When RhPd2Cu [R3m] is calculated with DFT-r2SCAN, the reflectivity (450 nm) is 67 %, the reflectivity (550 nm) is 68 %, the reflectivity (633 nm) is 69 % and the reflectivity (650 nm) is 70 %.

We ran DFT-r2SCAN on Y$_6$AsP$_3$Se$_2$ [C2/m, No. 12] and found that its reflectivity (450 nm) is 31 %, its reflectivity (550 nm) is 25 %, its reflectivity (633 nm) is 23 % and its reflectivity (650 nm) is 22 %.

When AuCr$_2$S$_4$ [Fd$\bar{3}$m, No. 227] is calculated with DFT-r2SCAN, the reflectivity (450 nm) is 35 %, the reflectivity (550 nm) is 34 %, the reflectivity (633 nm) is 33 % and the reflectivity (650 nm) is 33 %.

We ran DFT-r2SCAN on TiCo$_4$Zn [F$\bar{4}$3m, No. 216] and found that its reflectivity (450 nm) is 59 %, its reflectivity (550 nm) is 61 %, its reflectivity (633 nm) is 61 % and its reflectivity (650 nm) is 62 %.

We ran DFT-r2SCAN on ruthenium [Fmm2, No. 42] and found that its reflectivity (450 nm) is 75 %, its reflectivity (550 nm) is 73 %, its reflectivity (633 nm) is 75 % and its reflectivity (650 nm) is 74 %.

We ran DFT-r2SCAN on MgCu$_9$In$_2$ [R$\bar{3}$m, No. 166] and found that its reflectivity (450 nm) is 66 %, its reflectivity (550 nm) is 67 %, its reflectivity (633 nm) is 70 % and its reflectivity (650 nm) is 70 %.

When Ca$_2$Au$_3$Zn [Pmm2, No. 25] is calculated with DFT-r2SCAN, the reflectivity (450 nm) is 58 %, the reflectivity (550 nm) is 51 %, the reflectivity (633 nm) is 51 % and the reflectivity (650 nm) is 54 %.

We ran DFT-r2SCAN on Pt$_7$SnSi$_2$ [I4/mmm, No. 139] and found that its reflectivity (450 nm) is 54 %, its reflectivity (550 nm) is 58 %, its reflectivity (633 nm) is 57 % and its reflectivity (650 nm) is 57 %.

We ran DFT-r2SCAN on MgRuGe$_2$ [Cmcm, No. 63] and found that its reflectivity (450 nm) is 47 %, its reflectivity (550 nm) is 48 %, its reflectivity (633 nm) is 47 % and its reflectivity (650 nm) is 46 %.

When Sc$_4$GaC$_2$Sb [P$\bar{6}$m2, No. 187] is calculated with DFT-r2SCAN, the reflectivity (450 nm) is 42 %, the reflectivity (550 nm) is 50 %, the reflectivity (633 nm) is 55 % and the reflectivity (650 nm) is 56 %.

We ran DFT-r2SCAN on Sr2Pt6SiAs [R-3m] and found that its reflectivity (450 nm) is 48 %, its reflectivity (550 nm) is 47 %, its reflectivity (633 nm) is 49 % and its reflectivity (650 nm) is 49 %.

We ran DFT-r2SCAN on V$_2$CuAl [P2$_1$/m, No. 11] and found that its reflectivity (450 nm) is 57 %, its reflectivity (550 nm) is 55 %, its reflectivity (633 nm) is 54 % and its reflectivity (650 nm) is 54 %.